(CH₃)₃CN on Mo(110), surface cell area 1.12 nm²; r²SCAN+rVV10//rev-vdW-DF2 (remark: not checked against measurements; a forced packing, past saturation); ΔEf per adsorbate at θ = 4.5 nm⁻² (ref. CH₄(g), NH₃(g), H₂(g)): 2.11 eV
Cl-covered NiSi₂(111) surface with Si termination (atomic Cl adlayer), surface cell area 1.15 nm²; rev-vdW-DF2 (remark: not checked against measurements); adlayer formation energy per adsorbate at 0.9/nm², with gas-phase Cl₂ as the reference state: -2.16 eV; adlayer formation energy per adsorbate at 3.5/nm², with gas-phase Cl₂ as the reference state: -2.10 eV; adlayer formation energy per adsorbate at 5.2/nm², with gas-phase Cl₂ as the reference state: -2.05 eV; adlayer formation energy per adsorbate at 7.8/nm², with gas-phase Cl₂ as the reference state: -2.01 eV
adlayer of WCp on Si-terminated tetragonal WSi2(112), surface cell area 1.24 nm²; rev-vdW-DF2 (remark: not checked against measurements; at best metastable in rev-vdW-DF2; a forced packing, past saturation); ΔEf per adsorbate at 4.8 nm^-2 vs. W(s), CH₄(g), H₂(g), mean: 5.55 eV
an adlayer of CN on Ru(10-15), 1.35 nm² cell; RPBE//rev-vdW-DF2; ΔEf per adsorbate at θ = 0.7 nm⁻² (ref. CH₄(g), NH₃(g), H₂(g)): 1.51 eV; ΔEf per adsorbate at θ = 3.0 nm⁻² (ref. CH₄(g), NH₃(g), H₂(g)): 1.72 eV; ΔEf per adsorbate at θ = 5.9 nm⁻² (ref. CH₄(g), NH₃(g), H₂(g)): 2.12 eV; ΔEf per adsorbate at θ = 7.4 nm⁻² (ref. CH₄(g), NH₃(g), H₂(g)): 2.28 eV; ΔEf per adsorbate at θ = 8.9 nm⁻² (ref. CH₄(g), NH₃(g), H₂(g)): 2.46 eV
SiCl adlayer on Si-terminated RhSi(011), MnP structure type, axes chosen so that b < a < c, surface cell area 1.58 nm²; r²SCAN+rVV10//rev-vdW-DF2 (remark: not checked against measurements); ΔEf per adsorbate at θ = 0.6 nm⁻² (ref. SiH₄(g), HCl(g), H₂(g)): -1.57 eV; ΔEf per adsorbate at θ = 2.5 nm⁻² (ref. SiH₄(g), HCl(g), H₂(g)): -1.90 eV; ΔEf per adsorbate at θ = 5.1 nm⁻² (ref. SiH₄(g), HCl(g), H₂(g)): -1.86 eV; ΔEf per adsorbate at θ = 6.3 nm⁻² (ref. SiH₄(g), HCl(g), H₂(g)): -1.73 eV; ΔEf per adsorbate at θ = 7.6 nm⁻² (ref. SiH₄(g), HCl(g), H₂(g)): -1.65 eV; ΔEf per adsorbate at θ = 10.1 nm⁻² (ref. SiH₄(g), HCl(g), H₂(g)): -1.27 eV
an adlayer of acac on Cu(111), 1.41 nm² cell, acac: acetylacetonate; RPBE//rev-vdW-DF2 (remark: not checked against measurements); ΔEf per adsorbate at θ = 0.7 nm⁻² (ref. CH₄(g), H₂O(g), H₂(g)): 7.06 eV; ΔEf per adsorbate at θ = 1.4 nm⁻² (ref. CH₄(g), H₂O(g), H₂(g)): 7.10 eV; ΔEf per adsorbate at θ = 2.1 nm⁻² (ref. CH₄(g), H₂O(g), H₂(g)): 7.19 eV; ΔEf per adsorbate at θ = 2.8 nm⁻² (ref. CH₄(g), H₂O(g), H₂(g)): 7.27 eV; ΔEf per adsorbate at θ = 3.5 nm⁻² (ref. CH₄(g), H₂O(g), H₂(g)): 7.43 eV; ΔEf per adsorbate at θ = 4.3 nm⁻² (ref. CH₄(g), H₂O(g), H₂(g)): 7.70 eV
adsorbed C₂H₅ on the Al/Co-terminated (110) surface of CoAl, surface cell area 0.91 nm²; RPBE//rev-vdW-DF2 (remark: not checked against measurements); mean reaction energy per adsorbate for forming the adlayer from CH₄(g) and H₂(g), at 7.7 nm⁻²: 2.52 eV; mean reaction energy per adsorbate for forming the adlayer from CH₄(g) and H₂(g), at 8.8 nm⁻²: 2.80 eV
adlayer of atomic Pt on Pt(111), surface cell area 1.29 nm²; optB88-vdW//rev-vdW-DF2 (remark: not checked against measurements; at best metastable in rev-vdW-DF2; lies above a mixture of thinner and denser layers in rev-vdW-DF2); average formation energy per adsorbate at a coverage of 15.5 nm⁻², relative to bulk Pt: 0.08 eV